DFT results

Crystal	Symmetry	Theory	Magnetic moment per atom [μ_B/atom]
rhombohedral Cs2K2Tc2O3(PO4)2	#166	hybrid DFT (HSE06)	0.00
trigonal Fe2InIrO6	#164	DFT (r2SCAN)	0.00